Calculated properties

* polar orthorhombic (Pca21) HfO₂ with Sn on 6.25% of the cation sites, in-plane lattice fixed to the polar phase's (111) plane at +2% biaxial strain, most stable orientation of this phase, one Hf₃₀Sn₂O₆₄ special quasirandom structure: HSE06 on r²SCAN+rVV10 geometries (remark: not checked against measurements) HOMO offset relative to the polar Pca2_1 film, with levels aligned at the anions 0.00 eV, conduction-band-minimum shift from the polar Pca21 film's value, anion-aligned 0.00 eV
* oxygen-deficient tetragonal HfO₂ (P42/nmc), 3.12% of O sites vacant with no charge compensation, Hf₃₂O₆₂ cell, energetically most favorable orientation of this phase when held to the polar phase's (111) plane at +2% equibiaxial strain: HSE06 on r²SCAN+rVV10 geometries (remark: not checked against measurements; the tetragonal cell is distorted, and is tetragonal only on average) HOMO offset relative to the polar Pca2_1 film, with levels aligned at the anions 0.16 eV, conduction-band-minimum shift from the polar Pca21 film's value, anion-aligned 0.16 eV
* antipolar orthorhombic (Pbca) HfO2 with Ti on 6.25% of the cation sites, clamped to the polar phase's (001) plane at +1% biaxial strain, in its own lowest orientation, one quasi-random Hf30Ti2O64 cell: HSE06 on r²SCAN+rVV10 geometries (remark: not checked against measurements) HOMO offset relative to the polar Pca2_1 film, with levels aligned at the anions -0.11 eV, conduction-band-minimum shift from the polar Pca21 film's value, anion-aligned -0.11 eV
* antipolar orthorhombic (Pbca) HfO2 with Al on 12.5% of the cation sites and compensating vacancies on 3.12% of the O sites, clamped to the polar phase's (111) plane at -2% biaxial strain, in its own lowest orientation, one quasi-random Hf28Al4O62 cell: HSE06 on r²SCAN+rVV10 geometries (remark: not checked against measurements; a more distorted form of the stress-free polar phase is lower) HOMO offset relative to the polar Pca2_1 film, with levels aligned at the anions 0.04 eV, conduction-band-minimum shift from the polar Pca21 film's value, anion-aligned 0.24 eV
* monoclinic (P21/c) ZrO2, clamped to the polar phase's (011) plane at -3% biaxial strain, in its own lowest orientation: HSE06 on r²SCAN+rVV10 geometries (remark: not checked against measurements) HOMO offset relative to the polar Pca2_1 film, with levels aligned at the anions -0.13 eV, conduction-band-minimum shift from the polar Pca21 film's value, anion-aligned -0.15 eV
* non-polar orthorhombic (Pbcn) Hf0.5Zr0.5O2 with Y on 6.25% of the cation sites and Ta on 6.25% of the cation sites, clamped to the polar phase's (001) plane at -2% biaxial strain, in its own lowest orientation, one quasi-random Hf14Zr14Y2Ta2O64 cell: HSE06 on r²SCAN+rVV10 geometries (remark: not checked against measurements) HOMO offset relative to the polar Pca2_1 film, with levels aligned at the anions -0.37 eV, conduction-band-minimum shift from the polar Pca21 film's value, anion-aligned 0.15 eV
* antipolar orthorhombic (Pbca) Hf0.5Zr0.5O2 with Ba on 6.25% of the cation sites and compensating vacancies on 3.12% of the O sites, clamped to the polar phase's (111) plane at -2% biaxial strain, in its own lowest orientation, one quasi-random Hf15Zr15Ba2O62 cell: HSE06 on r²SCAN+rVV10 geometries (remark: not checked against measurements) HOMO offset relative to the polar Pca2_1 film, with levels aligned at the anions -0.12 eV, conduction-band-minimum shift from the polar Pca21 film's value, anion-aligned 0.06 eV
* HfO₂ with the monoclinic P21/c structure, Gd acceptors on 6.25% of the cation sublattice, O-site vacancies (1.56%) providing charge compensation, in-plane lattice fixed to the polar phase's (111) plane at -2% biaxial strain, most stable orientation of this phase, one Hf₃₀Gd₂O₆₃ special quasirandom structure: HSE06 on r²SCAN+rVV10 geometries (remark: not checked against measurements; the monoclinic phase is strongly distorted; 4f levels left out) HOMO offset relative to the polar Pca2_1 film, with levels aligned at the anions 0.01 eV, conduction-band-minimum shift from the polar Pca21 film's value, anion-aligned 0.77 eV
* polar Pca2₁ HfO₂ containing Sc on 12.5% of cation sites together with compensating O-site vacancies on 3.12% of O sites, in-plane lattice fixed to the polar phase's (111) plane at -2% biaxial strain, most stable orientation of this phase, one Hf₂₈Sc₄O₆₂ special quasirandom structure: HSE06 on r²SCAN+rVV10 geometries (remark: not checked against measurements) HOMO offset relative to the polar Pca2_1 film, with levels aligned at the anions 0.00 eV, conduction-band-minimum shift from the polar Pca21 film's value, anion-aligned 0.01 eV
* polar Pca2₁ ZrO₂ containing Er on 6.25% of cation sites together with compensating O-site vacancies on 1.56% of O sites, in-plane lattice fixed to the polar phase's (111) plane at +2% biaxial strain, most stable orientation of this phase, one Zr₃₀Er₂O₆₃ special quasirandom structure: HSE06 on r²SCAN+rVV10 geometries (remark: not checked against measurements; 4f levels left out) HOMO offset relative to the polar Pca2_1 film, with levels aligned at the anions 0.00 eV, conduction-band-minimum shift from the polar Pca21 film's value, anion-aligned 0.00 eV
* polar Pca2₁ HfO₂ containing La on 6.25% of cation sites together with compensating O-site vacancies on 1.56% of O sites, in-plane lattice fixed to the polar phase's (001) plane at 0% biaxial strain, most stable orientation of this phase, one Hf₃₀La₂O₆₃ special quasirandom structure: HSE06 on r²SCAN+rVV10 geometries (remark: not checked against measurements) HOMO offset relative to the polar Pca2_1 film, with levels aligned at the anions 0.00 eV, conduction-band-minimum shift from the polar Pca21 film's value, anion-aligned 0.00 eV
* polar Pca2₁ Hf₀.₅Zr₀.₅O₂ containing La on 12.5% of cation sites together with compensating O-site vacancies on 3.12% of O sites, in-plane lattice fixed to the polar phase's (111) plane at 0% biaxial strain, most stable orientation of this phase, one Hf₁₄Zr₁₄La₄O₆₂ special quasirandom structure: HSE06 on r²SCAN+rVV10 geometries (remark: not checked against measurements) HOMO offset relative to the polar Pca2_1 film, with levels aligned at the anions 0.00 eV, conduction-band-minimum shift from the polar Pca21 film's value, anion-aligned 0.00 eV
* ZrO₂ in the antipolar Pbca structure, dual-substituted on the cation sublattice with 6.25% La and 6.25% Ta, in-plane lattice fixed to the polar phase's (001) plane at 0% biaxial strain, most stable orientation of this phase, one Zr₂₈La₂Ta₂O₆₄ special quasirandom structure: HSE06 on r²SCAN+rVV10 geometries (remark: not checked against measurements) HOMO offset relative to the polar Pca2_1 film, with levels aligned at the anions -0.06 eV, conduction-band-minimum shift from the polar Pca21 film's value, anion-aligned -0.15 eV